DFT results

| compound | system | functional | shortest bond length from Mg to the ligand's carbonyl O [Å] | longest bond length from Mg to the ligand's carbonyl O [Å] | shortest Mg–O(water) distance [Å] | longest Mg–OH2 bond length [Å] |
|---|---|---|---|---|---|---|
| aqueous species Mg(C5H7O2)(H2O)4⁺ | octahedral, singlet, ligand bound by 2 carbonyl O; ligand, in any protonation state: acetylacetonate | B3LYP-D4/C-PCM with no outer waters | 2.014 | 2.020 | 2.093 | 2.122 |